DFT results

Ca$_{2}$Fe$_{2}$Ge$_{2}$C (C2/m) by TM (remark: doubtful: it includes the strain energy of another functional's geometry) -> formation energy from the elements -0.37 eV per atom
SmSnO (P4/nmm) by r2SCAN -> formation energy from the elements -2.13 eV per atom
CsAsO2 (P3121) by LDA -> formation energy from the elements -1.62 eV per atom
MoW$_{3}$NiSi$_{7}$ (Pmm2) by r2SCAN -> formation energy from the elements 0.17 eV per atom
Ca$_{2}$ZnSb$_{2}$ (C2/m) by vdW-DF-C09 (remark: doubtful: it includes the strain energy of another functional's geometry) -> formation energy from the elements -0.74 eV per atom
Sc$_{2}$MnCuSi$_{4}$ (Amm2) by GAM (remark: doubtful: it includes the strain energy of another functional's geometry) -> formation energy from the elements -0.56 eV per atom
NiFe (Pm-3m) by revTPSS -> formation energy from the elements 0.09 eV per atom
triiron tetraselenide (Fd$\bar{3}$m) by HSE06 (remark: not the ground state) -> formation energy from the elements -0.40 eV per atom [experimental value: Fe3Se4 (C2/m): formation enthalpy = -50.7 kcal/mol (298 K)]